When ordered CuAlSe1.5S0.5 in C2, No. 5 is calculated with HSE06, the calculated band gap is 2.51 eV. We ran r2SCANh on Ga24ZrGe5O48 in P2/m, No. 10 and found that its calculated band gap is 4.12 eV.